Simulation summary

According to r²SCAN+rVV10, the Nb_n cluster (n = 2) on silylated α-cristobalite SiO2(101) (OSiMe3 coverage 2.4 nm⁻², OH coverage 2.4 nm⁻²) (remark: this method missed its lab check; reactions weren't searched for, so a lower one may exist) has an energy difference E(surface bonds broken) − E(lowest intact form) of -3.14 eV.